Simulation summary

| crystal | system | functional | mean As–host bond length ⟨d⟩ at a site in the outermost atomic layer [Å] | average bond distance ⟨r⟩ to the surrounding host atoms for As in the second atomic plane [Å] | average bond length between As and its host neighbors in the fourth atomic layer [Å] | mean As-host bond distance (As in the 6th atomic layer) [Å] |
|---|---|---|---|---|---|---|
| bare AlN(10-10) surface | neutral As atom on N's site, 1.23 nm² cell | r2SCAN+rVV10 | 2.41 | 2.37 | 2.41 | 2.40 |